* amorphous oxide of Ga and Zn in the atomic ratio 2:1, O atom (bonded to 2 Ga and 1 Zn; 2.89 Å from the defect) at an O vacancy (charge 0; the missing O was bonded to 1 Ga and 2 Zn; nearest metals Zn at 1.3 Å, Ga at 1.8 Å, Zn at 2.8 Å, Ga at 3.0 Å and Zn at 3.1 Å): LAK on r²SCAN geometries (remark: such values missed their lab check; a learned potential made the glass; includes a lasting rearrangement of the glass) ¹⁷O C_Q 5.18 MHz
* MeCHO adsorbed on amorphous Si3N4 with 4.3 NH2 and 4.3 NH per nm², coverage 0.86 per nm², reacted: its O on 1 Si, 1 of its C on 1 N, inserted into a surface bond, and in the surface 1 Si-N bond opened: ωB97M-V//r²SCAN+rVV10 (remark: not checked against measurements; one small patch, and a learned potential made the glass; the surface is metastable, as it has a lower form; other products may be lower) reactive adsorption energy E_ads vs. gas-phase adsorbate (more negative = stronger binding) -1.59 eV
* Hdmap adsorbed on Si-terminated NiSi2(111), Hdmap: 1-dimethylamino-2-propanol: optB88-vdW//rev-vdW-DF2 (remark: the same calculation in rev-vdW-DF2 missed its lab check on binding energies) Gibbs free energy change on adsorption (harmonic) at 200 °C and 10 Pa 0.26 eV, Gibbs free energy change on adsorption (harmonic) at 300 °C and 10 Pa 0.53 eV, Gibbs free energy change on adsorption (harmonic) at 400 °C and 10 Pa 0.80 eV
* rutile cell of 16 TiO2 formula units with 2 Ti replaced with Al and 1 O atom removed, lowest arrangement found, (101) film strained 50% of the way to the lattice of MoO2, space group P1, the ideal rutile cell's axes, single domain at 0 K and fixed strain: DFT-LDA (remark: the same calculation in r2SCAN+rVV10 missed its lab check; the rutile cell can't hold a distortion that may lower it; for one orientation of the dopants; seems to include a switch that may be irreversible; the cell is polar, so this may be a frozen ferroelectric's response; undoped rutile TiO2 comes out much too soft) relative permittivity normal to the film between −1 and +1 MV/cm 207, induced OOP polarization at 1 MV/cm (dielectrically stiffer sense) 10.32 μC/cm², dielectric energy storage density under 1 MV/cm perpendicular to the film for the stiffer field sign 4.52 J/cm³